PBEsol predicts that Nb1 Ti1 Zn2 in #123 (uniaxial [100] strain of +1%) has a density of states within about 0.2 eV of the Fermi energy of 0.672 states/eV per atom, a mean Fermi velocity ⟨v_F⟩ of 3.812 10⁵ m/s, a strain energy of 0.592 meV per atom and a uniaxial tensile stress (negative in compression) of 1.285 GPa.
PBEsol gives La3In2Al in P-3m1 a softest optical mode frequency at q = 0 (negative if unstable) of 59.94 1/cm.
HSE12 gives Fe1 Ni5 in #10 a magnetic moment per atom of 1.3 μB per atom.
WC predicts that TaTiNb4Si4 in P4/m has a density of states within about 0.4 eV of the Fermi energy of 0.521 states/eV per atom.
HSE06 predicts that Ga3AlPAs3 in Amm2 (+1.5% biaxial strain in the (001) plane, other dimensions held) has a softest optical mode frequency at q = 0 (negative if unstable) of 68.23 1/cm.
r²SCAN predicts that Mn5 S1 Se3 Te1 in #160 (remark: not the ground state) has a density of 4.225 g/cm3, a mean distance to the closest neighbouring atom of 2.546 Å, an a of 4.203 Å, a unit-cell edge length c of 51.74 Å and a ⟨d⟩ from the Mn site to its 4 NNs of 2.582 Å.
r²SCAN gives Co1 Cu1 Si2 Sr2 in #115 a magnetic moment per atom of 0.2 μB per atom.
rVV10 gives Sn3GeS4 in Pm (on the lattice of Sn3GeSe4) a softest optical mode frequency at q = 0 (negative if unstable) of 26.04 1/cm.
MS-PBEl gives Li1 Zr5 in #123 a density of states within about 0.2 eV of the Fermi energy of 1.136 states/eV per atom.
HSE06 predicts that Ca3GeF2 in Cmcm (remark: doubtful) has a m_h* (harmonic average over directions) of 0.373 m_e.
r2SCAN+SOC gives Au1 V8 in #139 (-1% (001) biaxial strain) a calculated band gap of 0.0 eV.
SOGGA gives K3NaMoWO8 in P3m1 (+1% uniaxial strain along [11-20], other dimensions held) (remark: doubtful: the cells may differ in a second way, such as a distortion that only some of them made, so their differences needn't come from the stated change) a strain energy of -0.091 meV per atom and a uniaxial tensile stress (negative in compression) of 0.401 GPa.
optB86b-vdW predicts that Al2 Ga1 Zr1 in #123 has an enthalpy of formation of -0.5 eV/atom.
HSE06 gives Al1 B1 N2 in #6 (uniaxial [100] strain of -1%) a calculated band gap of 2.6 eV.
r²SCAN gives Cu3Au-type TiPt3 (cell parameters taken from HfPt3) (remark: without LO-TO splitting) a highest optical phonon frequency at Γ of 142 1/cm.
HSE06 gives As1 Ba2 In1 O6 in #225 (remark: doubtful) a m_h* (harmonic average over directions) of 1.164 m_e.